crystal & symmetry & case & functional & remark & result \\
\hline
In8P6AsSb & Amm2 & neutral vacant In site (next to 4 P), 32-atom supercell, referenced to the pure elements & HSE & doubtful: it includes the strain energy of another functional's geometry & formation energy 5.32 eV \\
MgCoO3 (0001) surface & R-3 & 4.5 Å thin film & GGA-PBEsol & - & work function 3.58 eV \\
ScNbCo2Sb2 & Pmn21 & - & SOGGA & doubtful & mean electronic relative permittivity 19.15; long-wavelength refractive index (mean over directions) 4.376 \\
Ca3Au8Si3 & P-1 & - & r²SCAN & - & density of states within about 0.4 eV of the Fermi level 0.343 states/eV per atom \\
SrAgBi & F-43m & (110) surface, 12.5 Å film & TM & - & electron affinity 3.44 eV \\
orthorhombic RuB2 & - & - & rSCAN & - & density of states within about 0.4 eV of the Fermi level 0.232 states/eV per atom \\
beta-B2O3 & Cmc21 & (010) surface, 6.9 Å film & HSE & - & electron affinity 0.76 eV \\
In2GaP2As & Cm & - & r²SCAN & - & formation energy -0.40 eV per atom \\
B20 FeSi & - & Sn-on-Fe substitution, with 12.5% tin & DFT-LDA & doubtful: the moment doesn't fit the electron count, so bands are partly filled on this k-mesh & theoretical gap between filled and empty levels 0.000 eV \\
Sb2SSeI2 & Pm & two-dimensional (2D) nanosheet, 2-layer & HISS+SOC & doubtful & electron affinity 4.62 eV \\
Co2Ni3 & R-3m & - & r²SCAN & - & density of states within about 0.2 eV of the Fermi level 0.977 states/eV per atom; spin polarisation near the Fermi level -72.08 %; largest spin moment on one atom 1.941 μB \\
SnSSe & - & two-dimensional (2D) nanosheet & rSCAN & - & ionization energy 6.69 eV \\